bare ruthenium (0001) substrate, band of the Ru-C stretch of C bonded to O and Ru (one mode per cell) at the reacting site before the step W(CO)5* → W(CO)4* + CO* (earlier: W(CO)6 dissociates at its bond to CO), 1.0 nm² supercell | DFT-PBEsol | mean length of the stretching bonds 1.880 Å
Sb_2/ML-MoTe2 (ML = monolayer), lowest-energy isomer identified, without surface reaction | rev-vdW-DF2 (remark: the same calculation in r2SCAN+rVV10 missed its lab check; a cluster changed between flat and heaped in this method) | binding energy per atom against isolated adatoms (positive if bound) 1.28 eV | energy to detach one atom as an isolated adatom 2.56 eV | binding energy per atom against free atoms (positive if bound) 1.85 eV
TiB2 (P6/mmm), Pt_i | RPBE on r²SCAN geometries (remark: not checked against measurements; may not be converged with the cell's size; it pushes an atom of B off its site) | solution energy (against bulk Pt) 9.31 eV
Si2N2O (Cmc2_1), substitutional vanadium impurity at the silicon site, charge 0, spin 1/2, about C1 symmetry, nucleus: Si with 1 O at 1.62 Å and 3 N at 1.72 Å, 3.03 Å from the atom with the most spin, mean of 2 alike | PBEsol on HSE06 geometries (remark: the isotropic part lacks core polarization) | isotropic ²⁹Si hyperfine coupling a -37.9 MHz | axial ²⁹Si hyperfine coupling b (A∥ = a + 2b) -2.14 MHz
bare rhodium (111) substrate, band of the antisymmetric C-H stretch of CH3 bonded to In (4 modes per cell) at the reacting site after the step InMe3 → InMe2* + Me*, 1.0 nm² supercell | DFT-PBEsol (remark: the product may have lower forms) | mean length of the stretching bonds 1.101 Å
Al2SbAs (P-4m2), Y_Al, ordered alloy | r²SCAN+rVV10 | Bader charge of the Y atom (defect charge 0) 1.75 e
gas-phase reaction Hf(MeCp)2(CH3)2 + Si(O)(OSiH3)2 → Hf(OSi(OSiH3)2(cyclo[C(CH3)CHCHCHCH]))(MeCp)(CH3)2, second reactant: a molecular model of a silanone, which is an Si=O; surface modeled: silica | PW6B95-D3(BJ)//ωB97X-D3(BJ) (remark: not checked against measurements) | reaction enthalpy at 298 K -212.1 kJ/mol
Pd(110)/w-Al0.67Sc0.33N(0001)/Pd(110) capacitor in short circuit, 8 cation monolayers, alloy ordered with zigzag chains of the minor cation, misfit taken up by straining the fcc Pd, atomically abrupt interfaces, no domain walls, numbering starts at the interface with negative polarization charge | r²SCAN+rVV10 (remark: not checked against measurements; the electrode is strained by up to 5.6%; an electrode reconstructed) | density of states at the Fermi level in cation plane 7 0.011 per eV per cation | density of states at the Fermi level in cation plane 8 0.023 per eV per cation